We ran PET-OMat-S (machine-learned potential) on LiMgP (space group P4/nmm) and found that its shear modulus (Hill average) is 45.65 GPa, its Young's modulus (Hill average) is 108.9 GPa, its elastic constant C11 is 137.0 GPa, its elastic constant C12 is 13.80 GPa, its elastic constant C13 is 30.30 GPa and its elastic constant C33 is 109.9 GPa. When a sheet of NbWTe3S (on the lattice of NbWSe3S) is calculated with DFT (PBE), the work function is 4.65 eV. When CsCl-type thallium iodide (space group Pm-3m) is calculated with r2SCAN meta-GGA (remark: doubtful: it includes the strain energy of another functional's geometry), the energy of formation is -0.85 eV/atom. When TlI (Cmcm) is measured, the formation enthalpy is -0.6416 eV/atom (298 K). When Ti2MoWSi8 (space group C222) is calculated with DFT (PBE), the density of states within about 0.4 eV of the Fermi level is 0.360 states/eV per atom.